When an orthorhombic praseodymium tin germanide PrSnGe(170) slab [No. 63] is calculated with r2SCAN+rVV10, the surface energy is 1.0 J/m². When Ge2Se3 [P21/c] is calculated with r2SCAN+rVV10, the shear modulus is 11 GPa and the Young's modulus is 27 GPa. Experiment gives Ge2Se3 (amorphous) a shear modulus of 8.86 GPa (glass, listed for glass transition range). When a triclinic Sn₇Be₈ZrAs₁₂P₄(110) slab [No. 1] is calculated with r2SCAN (remark: may be polar), the surface energy is 0.9 J/m². We ran r2SCAN+rVV10 on Hf(CN2)2 [Pbcn] and found that its volume is 15 Å³ per atom. We ran r2SCAN on a neutral oxygen-site vacancy (VO) in monoclinic magnesium zinc oxide Mg₃ZnO₄ [No. 8] (O-rich) and found that its formation energy is 5.2 eV. When a hexagonal Zr-Nb-Ga compound ZrNbGa(112̄0) slab [No. 194] is calculated with r2SCAN+rVV10, the work function is 4.4 eV. We ran r2SCAN+rVV10 on In16Nb15ReO48 [R3] and found that its volume is 16 Å³ per atom. We ran r2SCAN on the (0001) surface of Sc6VO12 [R-3] and found that its surface energy is 0.8 J/m². We ran r2SCAN+rVV10 on beta-bismuth tetratitanate and found that its elongation of the equilibrium shape is 1.17, its flatness of the equilibrium shape is 1.18, its share of the equilibrium shape on its main form of face is 40 %, its mean surface energy of the equilibrium shape is 0.98 J/m², its formation energy of a 5 nm particle is -2.710 eV per atom and its sphericity of the equilibrium shape is 0.89. When a hexagonal Ba-Cu-Zn compound BaCu₂Zn₃(112̄1) slab [No. 191] is calculated with the study of adsorption in HSE06 (starting from r2SCAN+rVV10's structures), the adsorption energy of H by HSE06 is -0.256 eV. When hexagonal Sc₂CSb [No. 194] is calculated with r2SCAN, the bulk modulus is 106 GPa. We ran r2SCAN on the (311) surface of LaGdAl4 [F-43m] and found that its surface energy is 1.2 J/m². When monoclinic zirconium tin oxide Zr₃SnO₇ [No. 11] is calculated with r2SCAN, the magnetic moment is 0.0 μB per atom. We ran r2SCAN on triclinic tetravanadium heptoxide [No. 2] and found that its density is 4.76 g/cm³, its energy above competing phases is -4 meV/atom, its cohesive energy is 6.18 eV/atom and its states at Fermi level is 0.33 per eV per atom. Measurements on it find a cohesive energy of 6.0567 eV per atom (triclinic, 0 K). We ran HSE06 on orthorhombic AlZnAsS [No. 31] and found that its calculated least direct gap is 2.52 eV, its density is 3.86 g/cm³ and its energy above competing phases is 2 meV/atom. When Bi2FeO6 [P42/mnm] is calculated with r2SCAN, the largest atomic moment is 3.72 μB, the magnetisation is 0.00 T, the size of the spin polarisation at Fermi level is 0.00 % and the lead of parallel spins over the best other order is -9 meV per magnetic atom. When monoclinic InLiP₂Se₆ [No. 5] is calculated with HSE06+D3, the formation energy is -0.5 eV per atom. We ran HSE06 on tetragonal Si₂BAs [No. 122] and found that its calculated band gap is 0.6 eV. We ran r2SCAN on tetragonal Sc-Mg-Zr compound Sc₂Mg₂Zr [No. 139] (remark: the magnetic order is undecided) and found that its largest atomic moment is 0.43 μB, its magnetisation is 0.12 T, its size of the spin polarisation at Fermi level is 29 % and its lead of parallel spins over the best other order is 0.0 meV per magnetic atom. When a triclinic cadmium pyroborate(102̄) slab [No. 2] is calculated with r2SCAN, the surface energy is 0.5 J/m². We ran r2SCAN on monoclinic Y₈C₃O₂ [No. 12] and found that its shear modulus is 54 GPa and its Young's modulus is 134 GPa. We ran r2SCAN+rVV10 with independent particles and HSE06's gap, at long wavelengths on cubic barium titanium arsenide Ba₄TiAs₄ [No. 218] (gap: HSE06, wavelength: 589, thickness: 500) and found that its long-wave refractive index by independent particles is 2.92 and its long-wave birefringence by independent particles is 0.000. When monoclinic cadmium titanium niobium oxide CdTiNb₂O₈ [No. 3] is calculated with r2SCAN, the formation energy is -2.7 eV per atom. When Rb2ZrSe3 [C2/c] is calculated with HSE06, the calculated least direct gap is 2.11 eV. When Bi3TeO7 [C2221] is calculated with r2SCAN, the calculated band gap is 0.0 eV. When trigonal ZnMgSeS [No. 156] is calculated with HSE06, the volume is 23 Å³ per atom. When orthorhombic Sr₂PO₃N [No. 62] is calculated with r2SCAN, the formation energy is -2.6 eV per atom. When a neutral selenium-site vacancy (VSe) in defect chalcopyrite mercury indium selenide (Se-rich) is calculated with r2SCAN+rVV10, the formation energy is 2.0 eV. When rhombohedral lithium fluoride Li₄F₃ [No. 166] is calculated with r2SCAN+D4, the density is 2.11 g/cm³, the energy above competing phases is 56 meV/atom and the states at Fermi level is 0.05 per eV per atom. When an orthorhombic calcium orthostannate(001) slab [No. 61] is calculated with r2SCAN, the ionization energy is 4.8 eV. We ran LDA on orthorhombic titanium germanide Ti₅Ge₄ [No. 62] (compare: mixture) and found that its volume in LDA is 15.17 Å³ per atom and its formation energy in LDA is -0.783 eV per atom. When orthorhombic rubidium gadolinium selenide RbGd₂Se₆ [No. 71] is calculated with r2SCAN, the shear modulus is 13 GPa and the Young's modulus is 35 GPa.